| Crystal | System | Functional | Remark | Result |
|---|---|---|---|---|
| one additional B atom incorporated in an amorphous Ti35Si22N43 matrix | in one cell, at the highest saddle of the easiest endless path, with nearby atoms Si 1.89, Si 2.00, Ti 2.08, Si 2.12 Å away | DFT (r2SCAN) | a learned potential made the glass | net Bader charge of the boron atom -1.80 e; estimated partial volume per B atom 7.0 Å³; change in net moment of the cell on inserting boron -0.25 Bohr magnetons; maximum host-atom displacement d_max (found for silicon) 0.50 Å |
| one additional B atom incorporated in an amorphous Ti60Ni40 matrix | in one cell, at the most stable site, with nearby atoms Ni 2.12, Ni 2.17, Ti 2.32, Ti 2.39, Ti 2.44, Ti 2.45, Ti 2.53, Ti 2.56, Ti 2.59 Å away | DFT (r2SCAN) | a most stable site has a host atom moved to another place, and a lower one may have been missed; a learned potential made the glass | net Bader charge of the boron atom -1.43 e; estimated partial volume per B atom -0.7 Å³; change in net moment of the cell on inserting boron -0.87 Bohr magnetons; maximum host-atom displacement d_max (found for nickel) 3.68 Å |
| 4H-silicon carbide | B-B pair (B_C–B_Si), 4H polytype, charge 0, on the C site with 4 Si at 1.89 Å and the Si site with 4 C at 1.89 to 1.90 Å, atom: B with 3 Si at 1.92 Å, part of the defect | DFT (r2SCAN) | - | ground-state q_Bader(B) -1.82 e |